DFT results

Formula, Symmetry, Theory, Result
rhombohedral Fr3Cu3Sb2, R-3m, r2SCAN+rVV10 shifted to the HSE06 gap, n⊥c (λ = 589 nm) 3.29; refractive index at 589 nm for light polarized along c 3.10
C10H8F3NO3S, P21, r2SCAN+rVV10, n(N 2p) per atom summed over filled states 3.6; N 2p-band center vs. VBM (occupied states) -5.15 eV; n(S 3p) per atom summed over filled states 2.6; S 3p-band center vs. VBM (occupied states) -5.39 eV; n(F 2p) per atom summed over filled states 5.2; F 2p-band center vs. VBM (occupied states) -6.31 eV
tetragonal ZrNb2Mn3, P4/mmm, r²SCAN, interband imaginary permittivity ε″ at 3 eV 16; interband imaginary permittivity ε″ at 5 eV 11
Fr5AgSb2, R-3m, r2SCAN+rVV10 shifted to the HSE06 gap, computed onset energy in excess of the band gap Eg 0.73 eV; direct absorption onset at α = 10 μm⁻¹ 1.86 eV; absorption coefficient at 589 nm from direct transitions 21 per μm; ideal solar conversion efficiency of a 0.5 micron thick PV cell without phonon-assisted absorption 13.4 %
monoclinic Ba2Sr2Sb3, C2/m, HSE06, computed band gap 1.17 eV
rhombohedral K2Sn(SH)6, R-3, HSE06, computed band gap 3.13 eV
monoclinic PtTiS4, C2/m, r2SCAN+rVV10, shear modulus 23.9 GPa; Young's modulus 59.7 GPa; Poisson's ratio σ 0.25; mass per unit volume 5.29 g/cm3; B 29.9 GPa; universal elastic anisotropy index 4.5
CrTaO4, P2/c, r2SCAN+U, "unsigned on-site spin magnetic moment (Cr, w/ SOC) 2.44 μ_B"